DFT results

crystal	space group	method	shear modulus G [GPa]	Young's modulus of elasticity [GPa]	lab value
W₄TiC₅	R3̄m, #166	r²SCAN	263	639	-
beta-MoSi2	P6222	r2SCAN+rVV10	167	403	MoSi2 (I4/mmm): Young's modulus 407 GPa; MoSi2 (tetragonal, I4/mmm): shear modulus 162.9 GPa (298 K, about 95% dense, 5.966 g/cc)
GaCoMgO₄	Imma, #74	r²SCAN	101	262	-
HfZnN₂	P3m1, #156	r²SCAN	93	243	-
Fe2Pd5Pt2	Cm	r²SCAN	66	178	-
Cu₄Si	Cmcm, #63	r²SCAN	51	139	-
AlNiSi	F4̄3m, #216	r²SCAN	70	181	-
TaO(AsO4)	Pnma	r²SCAN	44	118	-
BaSr2Nb6F20	C2/c	r²SCAN	17	45	-
Zr₂Sc₅Pb₂N₆	P6₃/mmc, #194	r2SCAN+rVV10	92	222	-
Sc3C2Br	P-3m1	r²SCAN	70	172	-
HfThYN₃	P3m1, #156	r²SCAN	126	313	-
AgS₁₆AsF₆	C2/c, #15	r2SCAN+rVV10	7	17	-
Ni3Cu6Ag2Au2Al6	I4/mmm	r²SCAN	48	129	-
TaAcO₄	I4₁/a, #88	r²SCAN	32	89	-
B2 cobalt aluminide	Pm3̄m, #221	GGA-PBEsol	128	315	Young's modulus 300 GPa